Calculated properties

Task: estimate the DFT-r2SCAN result for HfTi2MoSi4 in Pmmm.
Answer: N(E) within ~0.2 eV of E$_F$ 0.523 states/eV per atom

Q: What does LDA (VWN) give for RhCo$_3$Pt in R3m (+1.6% biaxial strain in the (0001) plane)?
A: The magnetic moment is 1.15 μ_B/atom.

Task: estimate the rSCAN result for MgCdIn$_4$Te$_8$ in F$\bar{4}$3m (remark: doubtful: it includes the strain energy of another functional's geometry).
Answer: heat of formation -0.47 eV/atom

Q: What does DFT-PBE give for W$_2$TaSi$_6$ in C2/m?
A: The atomic volume is 14.0 Å³ per atom.

Q: What does DFT-PBE give for SnSi$_7$C$_8$ in R3m (+1% biaxial strain in the (0001) plane)?
A: The atomic volume is 11.4 Å³ per atom.

Task: estimate the DFT-PBEsol result for CoPdCuIn in F$\bar{4}$3m (at 4 GPa).
Answer: atomic volume 13.8 Å³ per atom

Q: What does DFT-PBE give for Au$_3$Mg$_2$ in P$\bar{3}$m1?
A: The N(E) within ~0.2 eV of E$_F$ is 0.331 states/eV per atom.

Q: What does GW (G0W0 from LDA) give for InAlPAs in Pmm2?
A: The calculated minimum direct energy gap is 1.257 eV.

Q: What does PET-OMat-S (machine-learned potential) give for Cd$_2$PbGeO$_6$ in R3?
A: The C$_{44}$ is 54.06 GPa.

Task: estimate the DFT-PBE result for W$_2$TiVO$_8$ in Pmmm (remark: doubtful: the cells may be in different spin or electronic states, so their differences needn't come from the stated change).
Answer: N(E) within ~0.4 eV of E$_F$ 0.605 states/eV per atom

Q: What does DFT-PBEsol give for NbTiO$_4$ in Pmn2$_1$?
A: The atomic volume is 11.0 Å³ per atom.

Task: estimate the PW91 result for Ta3CN2 in Pmm2.
Answer: N(E) within ~0.4 eV of E$_F$ 0.233 states/eV per atom

Q: What does CHGNet 0.3.0 (machine-learned potential) give for VNbO$_4$ in P$\bar{4}$2$_1$m (remark: without LO-TO splitting)?
A: The highest optical phonon frequency at Γ is 730 cm^-1.

Q: What does DFT-PBEsol give for Al8P4Sb3As in R3m (-4.5% biaxial strain in the (0001) plane, other dimensions held)?
A: The E(ε) − E(0) is 55.46 meV per atom and the mean in-plane normal stress in the tension-positive convention is -8.868 GPa.

Task: estimate the GW (G0W0 from PBE) result for GaSc5N6 in P-6m2.
Answer: calculated VBM–CBM gap 2.13 eV

Q: What does DFT-PBEsol give for La$_2$TaNbO$_8$ in P2 (+1% uniaxial strain along [001])?
A: The a is 5.277 Å, the cell parameter along the b axis is 5.644 Å, the c lattice constant is 5.511 Å, the D$_{calc}$ is 6.928 g/cc, the nearest-neighbor distance averaged over all atoms is 2.002 Å and the smallest first-neighbour distance of niobium is 1.854 Å.